Within r2SCAN+rVV10//rev-vdW-DF2, solid Al2Mg(acac)4(OiPr)4 (molecular crystal, space group Ccce, 2 formula units per primitive cell) (remark: the same calculation in rev-vdW-DF2 missed its lab check on differences between like compounds; melting and decomposition are ignored) is found to have a log10 of the vapor pressure in Pa at 25 °C of -13.0, a log10 of the vapor pressure in Pa at 200 °C of -0.5, a log10 of the vapor pressure in Pa at 250 °C of 1.6, a log10 of the vapor pressure in Pa at 300 °C of 3.2 and a T_sub at a vapor pressure of 1 Torr of 539 K.